At the HSE06 level, hexagonal Ni7Si (P-6m2, No. 187) shows a theoretical energy gap of 0.00 eV. According to HSE06, In4Ga2Sb3As3 (P-4m2) has a theoretical energy gap of 0.16 eV. According to DD-r2SCANH, tetragonal ZnAl2SiN4 (I-42m, No. 121) has a theoretical energy gap of 5.29 eV. According to evGW0@PBEsol, monoclinic Cs2Hg2Te3 (C2/m, No. 12) has a theoretical energy gap of 1.01 eV. At the r2SCAN+rVV10 level, orthorhombic Ba4AgAuO6 (Cmcm, No. 63) (at a pressure of 20 GPa) shows a theoretical energy gap of 1.86 eV. At the r2SCAN level, cubic Sr2CuSb (Fm-3m, No. 225) (in the Sr2AuSb lattice) shows a theoretical energy gap of 0.45 eV. According to mBEEF, CrAu3 (I4/mmm) has a theoretical energy gap of 0.00 eV. At the HISS level, monoclinic Mo5Ni2 (C2/m, No. 12) (at a pressure of 6 GPa) shows a theoretical energy gap of 0.00 eV. According to HSE06, Rb2KAg3Sb2 (R-3m) (+1% biaxial strain in the (10-10) plane) has a theoretical energy gap of 1.85 eV. According to rMS-RPBEl, tetragonal CdIr2Ga2 (P4/mbm, No. 127) (in the MgIr2Ga2 lattice) has a theoretical energy gap of 0.00 eV. According to mBJ, cubic perovskite TlNiF3 (Pm-3m, No. 221) has a theoretical energy gap of 4.77 eV. At the PBEsol level, orthorhombic La2ZrSn2 (Immm, No. 71) shows a theoretical energy gap of 0.00 eV. According to PBEsol+DMFT, triclinic C8H24N6NiO4 (P-1, No. 2) has a theoretical energy gap of 1.95 eV. At the HSE06+D3(BJ) level, monoclinic C6H8N2O2 (P2_1/c, No. 14) ((001) biaxial strain, ε = +2.4%) shows a theoretical energy gap of 3.27 eV. At the SCAN level, orthorhombic AlGaNAs (Pmm2, No. 25) (Pmm2-type order, 67% pairs of dissimilar atoms) shows a theoretical energy gap of 0.00 eV. According to rev-vdW-DF2, triclinic CH2N4 (P1, No. 1) has a theoretical energy gap of 4.92 eV. At the SOGGA11-X level, monoclinic ordered Y3Sc0.5Ga0.5N4 (P2/m, No. 10) shows a theoretical energy gap of 3.02 eV. According to r2SCAN, TiWNi2Si4 (P2/m) has a theoretical energy gap of 0.00 eV. At the PBEsol+D3 level, tetragonal CTe2 (carbon ditelluride) (P4_2/mnm, No. 136) shows a theoretical energy gap of 0.86 eV. According to HSE06, orthorhombic Y4Sb3Te (Pmm2, No. 25) has a theoretical energy gap of 0.00 eV. At the r2SCAN level, Ni2AgCuAl6 (P3m1) (+1.5% shear strain between [0001] and [11-20]) shows a theoretical energy gap of 0.00 eV. At the mBEEF level, orthorhombic ordered Hf0.5Zr0.5Ta0.5Nb0.5Sn (Aem2, No. 39) shows a theoretical energy gap of 0.00 eV. At the MS-B86bl level, BeZn3Se4 (P-43m) shows a theoretical energy gap of 2.19 eV. According to HSE06, orthorhombic ordered GaSb0.25As0.75 (Cmc2_1, No. 36) has a theoretical energy gap of 0.88 eV. In the lab, GaSb0.25As0.75 (alloy, F-43m) shows a band gap of 1.08 eV (film, 300 K, photoemission).